We ran PBEsol on Ni2IrTiGe2 in P4mm, no. 99 (remark: without LO-TO splitting) and found that its highest optical phonon frequency at Γ is 306 cm^-1.